PET-OMat-S+D3(BJ) (machine-learned potential) run on monoclinic SrAgAuSnS4 in C2 finished: G_Hill = 11.10 GPa, isotropic Young's modulus in the Voigt–Reuss–Hill (VRH) scheme = 30.28 GPa, maximum zone-centre phonon frequency ω_max of the modelled cell = 347.8 cm^-1, E_mix (ref. SrAu2SnS4 and SrAg2SnS4, both I222) = 3.832 meV/atom, Poisson's ratio (Hill) = 0.364, longitudinal sound speed in the polycrystalline material = 3.056 km/s
r²SCAN+D3(BJ) run on rhombohedral Ca3Ag7Zn2 in R-3m finished: E_form = -0.22 eV atom⁻¹
hybrid DFT (HSE06) run on cubic LaYAl2 in Fm-3m finished: density of states N(E) averaged over approximately EF ± 0.4 eV = 0.309 states/eV per atom
DFT (r2SCAN) run on rhombohedral dibarium nitride in R-3m, (11-20) face, 5.9 Å film (remark: doubtful: it includes the strain energy of another functional's geometry) finished: E_surf = 0.38 J/m2
DFT (LDA) run on Ca2Rh3P in R-3m, Ni substituting for Rh, 1 in 12 (remark: doubtful: it includes the strain energy of another functional's geometry) finished: substitution energy = 0.40 eV
optPBE-vdW run on hexagonal TaSn2 in P6222, (0001) face, 4.9 Å film (remark: doubtful: it includes the strain energy of another functional's geometry) finished: E_surf = 1.07 J/m2
MACE-MPA-0 (machine-learned potential) run on orthorhombic FeCd6 in Cmcm finished: G_Hill = 14.32 GPa, isotropic Young's modulus in the Voigt–Reuss–Hill (VRH) scheme = 39.19 GPa, maximum zone-centre phonon frequency ω_max of the modelled cell = 180.5 cm^-1, Poisson's ratio (Hill) = 0.369, longitudinal sound speed in the polycrystalline material = 2.899 km/s, transverse wave speed cT in a polycrystalline solid = 1.322 km/s
DFT-PBEsol run on rhombohedral Mg3Hf2 in R-3m, neutral missing magnesium atom (v(Mg)) (next to 12 Mg), 35-atom cell, Mg-rich finished: formation energy E_f = 0.82 eV